- Ga5SbAs4 [I-4]: r²SCAN+rVV10 magnetic moment per atom 0.00 μ_B/atom
- NaNi17CuIn36Sn5 [P1]: r²SCAN ΔHf -0.17 eV per atom
- Pt12Si5P [P4/mmm], (001) surface: r²SCAN (remark: on (001), next to Pt) dissociative adsorption barrier of gas-phase H2 (r2SCAN) 0.54 eV, DFT-r2SCAN transition-state energy for bond cleavage in H2 0.54 eV, r2SCAN dissociative adsorption energy of H2 (adjacent fragments) -0.12 eV
- BaZn3S4 [P3_121], P atom occupying a S lattice site (P_S): the study of a defect (r²SCAN+rVV10, along one configuration coordinate) room-temperature linewidth of the acceptor emission band 0.35 eV, HR factor of the defect 14.3